First-principles data

The Si–Ca complex (Si_Hf–Ca_Hf) in monoclinic hafnium dioxide (charge state -2) was studied in r²SCAN, where its Bader atomic charge at a single O site (distance to defect centre: 4.2 Å) equals -1.31 e and its Bader atomic charge at a single Hf site (distance to defect centre: 4.5 Å) equals 2.64 e.
Within RPBE//rev-vdW-DF2, the elementary step HCOOH* → HCO* + OH* over Ir(111) at an (EtCp) precoverage of 1.2 per nm² (in-plane cell area 1.61 nm²) (remark: the clean surface's cell may differ in width) is found to have an ETS(covered) − ETS(clean), both relative to the gas phase of 0.08 eV.
Within r2SCAN+rVV10, one Mg atom on a free-standing 1H-MoTe2 sheet with an isolated Mo vacancy (as adsorbed) (remark: the spin state depends on the k-mesh) is found to have a Hirshfeld-partitioned spin magnetization on Mg of 0.02 μ_B and a total magnetisation of 2 μ_B.
Within ωB97M-V//ωB97X-D3(BJ), the homogeneous gas-phase protolytic reaction between WCl5F and HF producing WCl4F2 and HCl is found to have an Eckart tunneling correction factor for the highest transition state at 100 °C of 1.2, an Eckart tunneling correction factor for the highest transition state at 200 °C of 1.1, an Eckart tunneling correction factor for the highest transition state at 300 °C of 1.1 and an Eckart tunneling correction factor for the highest transition state at 400 °C of 1.
The band of the N-H stretch of weakly hydrogen-bonded NH bonded to Ru and Si (one mode per cell) at the reacting site after the step N-H* + RuCp2 → N-Ru(C5H5)* + CpH on β-Si3N4(0001) surface terminated with 6.0 NH2 and 6.0 NH per nm² (in-plane cell area of 1.5 nm²) was studied in rev-vdW-DF2 (remark: the product may have lower forms), where its mean bond distance of the stretching bonds equals 1.021 Å.
Within ωB97M-V/SMD//B3LYP-D4, the second transition state in the aqueous cleavage of the Sn-O bond of Sn(OH)3-OSn(OH)2CH3 (a cluster model of a tin-oxo resist) by HF (3 further explicit waters, etchant at 1 mol/L, a path on which the metal first binds the new group; at this point: Sn-O breaks) is found to have a Sn-O Wiberg bond order (bond to the leaving group) of 0.04, a q_IAO(central Sn) of 2.01 e and a partial charge on the leaving oxygen from intrinsic atomic orbital analysis of -0.93 e.
Within r²SCAN, a free-standing 0.62 nm thick (110) film of CoSi (cobalt monosilicide) (P2_13, #198) (12 layers, Si on both surfaces, cut plane 0.58 Å above the next Co/Si layer, 3.7 Cl per nm² as an ordered adlayer on the top surface, 300 K, current in the [1-10] direction) (remark: not checked against measurements; magnetic here, unlike the bulk, perhaps spuriously; functionals differ widely on its moments; very sensitive to the Fermi level) is found to have a ballistic-limit G/W (chemical potential shift Δμ = -0.2 eV) of 1.73 G₀/nm, a ballistic-limit G/W (chemical potential shift Δμ = -0.1 eV) of 1.09 G₀/nm, a ballistic-limit G/W (chemical potential shift Δμ = +0.1 eV) of 1.09 G₀/nm and a ballistic-limit G/W (chemical potential shift Δμ = +0.2 eV) of 1.85 G₀/nm.
Within rev-vdW-DF2//r2SCAN+rVV10, the reaction Hf(CO)* + 4 F* → Hf vacancy + HfF4(CO)(g) at a top Hf atom (originally bonded to 6 F) on HfOF2 in the amorphous phase (surface area of 1.39 nm² per cell) (remark: not checked against measurements; a state may be metastable; one site of one small amorphous model) is found to have a desorption energy (E_des) of the etch product of 2.19 eV.
An O atom (neighbours In at 2.12 Å (which has 5 O), In at 2.16 Å (5 O), In at 2.20 Å (6 O), In at 2.24 Å (5 O); 2.73 Å from the defect) at an O vacancy holding one H (charge -1; as H on metal; the missing O was bonded to 4 In; nearest metals In at 2.1 Å, In at 2.1 Å, In at 2.5 Å, In at 2.6 Å and In at 2.8 Å) in amorphous InGaZnO_x (In/Ga/Zn molar ratio 3/1/1) was studied in HSE06 on r2SCAN geometries (remark: such values missed their lab check; a learned potential made the glass; it may ionize in a larger cell; metals trap two of the electrons, and in HSE06 such forms are almost never as stable as charge +1), where its C_Q(¹⁷O) equals -3.12 MHz and its quadrupole asymmetry parameter η equals 0.45.
Within rev-vdW-DF2, bond cleavage in SiH3SiH2* to yield SiH3* and SiH2* on the Si-terminated HfSi(210) slab (bulk cell with b < c < a) (remark: this method missed its lab check; an adsorbate has partly split) is found to have an energy barrier for the surface reaction from the adsorbed initial state of 0.79 eV.
the gas-phase dissociative ionization e⁻ + AsMe2(NiPr2) → AsMe(NiPr2)⁺ + CH3 + 2 e⁻ was studied in r2SCAN-D4//ωB97X-D3(BJ) (remark: not checked against measurements), where its 0 K thermochemical limit for the reaction equals 8.44 eV.
Within r2SCAN+rVV10, the reaction CH3(g) + H* → CH4(g) (abstraction by a radical) at a surface N atom on H/InN(000-1) (3/4 ML H, 1.30 nm² supercell) is found to have a transition-state interatomic distance of the C–H bond made in the reaction of 1.31 Å, a TS bond length of the N–H bond that is cleaved of 1.28 Å and a lower bound on ν‡ (imaginary mode, absolute value) of 1448 1/cm.